NaLaOsH6 (space group F-43m) | r²SCAN | ε∞ (r2SCAN): 4.88